Calculations on interstitial H near the interface of SiO2 on 4H-SiC(1-100) (5.6 Å into the 4H-SiC from interface 2, bonded to 1 C at charge +1, bonded to 4 Si at charge -1) with HSE06 hybrid DFT (remark: one site in one model; a metastable level; this method missed its lab check; includes rebonding) yield an ε_vert(0 → +1) − E_VBM of 4H-SiC of -0.19 eV, an E_relax after vertical transition (0 → +1) of 2.57 eV and a total mass-weighted displacement, +1/0 of 1.7 amu^½ Å.